Computed values

We ran rev-vdW-DF2//r2SCAN+rVV10 on SiH<sub>2</sub>I<sub>2</sub> adsorbed on the α-quartz SiO<sub>2</sub> (0001) surface (9.7 geminal silanols nm⁻²) (adsorbed without dissociation, 0.70/nm²) (remark: the same calculation in r2SCAN+rVV10 missed its lab check) and found that its E<sub>ad</sub> (negative values indicate attraction to the surface) is -0.37 eV.